Calculated properties

Within MVS, the (001) surface plane of BaYBi (I4/mmm) (t_film = 9.1 Å) is found to have an average DOS within approximately ±0.2 eV of the Fermi level of 1.522 states/eV per atom.